low-density amorphous InGaZnO4 (4.75 g/cm³), In atom (neighbours O at 2.10, 2.14, 2.15, 2.20, 2.24 and 2.42 Å; nearest metal In at 3.15 Å; 2.69 Å from the defect) at interstitial H (charge +1; as a hydroxyl; nearest metals In at 2.6 Å, In at 2.7 Å, Zn at 3.0 Å, Zn at 3.6 Å and Zn at 3.8 Å) | LAK ΔSCF on r2SCAN geometries (remark: not checked against measurements; a learned potential made the glass; without the cell's charged background, about 0.2 eV higher per unit of positive charge) | In 3d core-level binding energy shift relative to the In average in the defect-free film 0.37 eV
rock-salt GaN doped with 45.8 at.% Sc (cation basis), σ = 0, single SQS configuration, Ga26Sc22N48 | r2SCAN+rVV10 (remark: this method missed its lab check) | ΔE relative to wurtzite 182.2 meV per formula unit
2H-MoS2 (space group P63/mmc), I on S's site | HSE06 hybrid DFT (remark: this method missed its lab check on levels) | luminescence band width at room temperature for capture of a hole by the defect with charge 0 0.22 eV
silicon nitride wet-etch step in which H2O cleaves the Si-N bond of the model cluster Si(OH)3-NH2 in aqueous solution, associative mechanism, in pure water, 4 extra water molecules treated explicitly | ωB97M-V/SMD//B3LYP-D4 (remark: this method missed its lab check; in ωB97M-V/SMD it lies below a neighboring minimum, so is no barrier from that side) | ΔG‡ of TS2 (2 H transfers) measured from the separated reactants at 25 °C 47.0 kJ/mol
reaction 8 Al(CH3CH(CH2)CH3)3(g) + RuCl2(CO)3(g) → RuAl6(s) + 2 AlCl(g) + 12 CH3CH(CH3)CH3(g) + 12 CH3C(CH2)CH3(g) + 3 CO(g) | ωB97M-V with measured sublimation enthalpies and rev-vdW-DF2's formation energy of the solid (remark: this method missed its lab check) | enthalpy change of the reaction at 298 K 0.47 eV
IrSi (space group Pnma), (110) surface, outer planes as cut: Ir2/Si/Si/Ir2 at depths of 0.0/0.5/0.9/1.4 Å, axes: 5.6 × 3.3 × 6.3 Å | r2SCAN+rVV10//rev-vdW-DF2 (remark: not checked against measurements) | E_surf (at mid-range chemical potentials) 2.79 J/m²
4H-silicon carbide, Be_C, 4H polytype, C k site, charge state +4, off-site Be resembling an interstitial-vacancy pair, free-carrier scattering neglected, defect concentration 1×10²⁰ cm⁻³, directionally averaged | r2SCAN + T-matrix and Boltzmann transport (remark: this method missed its lab check on dopants that give free carriers; the defect's scattering is probably a little low) | lattice thermal conductivity at room temperature with defect scattering from force-constant changes only 189 W/(m K)
CH3CH(CH3)O* → CH3C(CH3)O* + H* on W(110) | rev-vdW-DF2 | TS C···H distance (bond cleavage) 1.56 Å | imaginary frequency of the transition state (magnitude, rigid slab) 1004 1/cm | net Bader charge of the adsorbate at the transition state -0.81 e | E_ZPE(TS) − E_ZPE(IS) -0.19 eV
(111) face of TiN with a complete NH adlayer in the bulk-continuation nitrogen sites, MoCl5 adsorbed, simulation cell cross-section 0.93 nm² | r2SCAN+rVV10 (remark: not checked against measurements; crowded by its periodic images; the adsorbed molecule is an ion) | energy of molecular adsorption, with negative values meaning bound -2.46 eV
dissociation of adsorbed HCOOH into adsorbed HCOO and H on CO-precovered Rh(111) (9.9 CO per nm²), cell cross-section 1.01 nm^2 | harmonic transition-state theory on r2SCAN+rVV10//rev-vdW-DF2 (remark: the same calculation in rev-vdW-DF2 missed its lab check on clean surfaces' barriers; the barrier may be too high, as the path starts above the reactants' lowest state; any barrier to entering the layer is left out; the slab's lower magnetic state isn't used) | decadic logarithm of the reactive sticking coefficient at 300 °C in the absence of blocking by the layer -1.6
NiSi (nickel monosilicide) (space group Pmmn, orthorhombic), with b the longer of the a and b axes | r2SCAN + Boltzmann transport (remark: this method missed its lab check) | electrical resistivity due to phonon scattering at 295 K, current along a 11.4 micro-ohm cm | phonon-limited electrical resistivity along b at 295 K 10.9 micro-ohm cm | phonon-limited electrical resistivity along c at 295 K 6.81 micro-ohm cm | orientationally averaged phonon-limited resistivity at 295 K 9.20 micro-ohm cm
Cl atom loss from gaseous MoCl4Br to form MoCl3Br | B2GP-PLYP-D3(BJ)//ωB97X-D3(BJ) (remark: not checked against measurements) | BDE(0 K) 2.04 eV
monoclinic (P21/c) ZrO2 with Sr on 3.12% of the cation sites and compensating vacancies on 1.56% of the O sites, clamped to the polar phase's (001) plane at -2% biaxial strain, in its own lowest orientation, one quasi-random Zr31SrO63 cell | r2SCAN meta-GGA (remark: not checked against measurements) | relative energy with respect to the ferroelectric Pca2_1 film -27.1 meV per formula unit
magnesium-doped ZrO2 in the polar Pca2_1 phase, Mg on 9.38% of cation sites with compensating V_O on 4.69% of O sites, 0 GPa, Zr29Mg3O61 quasirandom supercell, single configuration, single domain, 1-axis on the long axis, 3-axis on the polarization vector as defined from cubic fluorite | HSE06 hybrid DFT (remark: not checked against measurements; a more distorted form of the stress-free polar phase is lower) | e31 -0.51 C/m2 | e32 -0.97 C/m2 | e15 0.09 C/m2 | e24 0.78 C/m2
Ta4N3 (space group I4/mmm, tetragonal), Ni_i, ordered phase of the alloy | PBEsol on r2SCAN geometries (remark: not checked against measurements) | impurity formation energy of Ni with μ_Ni = E_bulk(Ni) 2.20 eV
TiAlN2 (space group I41/amd), interstitial Ru, an ordered alloy | PBEsol on r2SCAN geometries (remark: not checked against measurements) | impurity formation energy of Ru with μ_Ru = E_bulk(Ru) 9.16 eV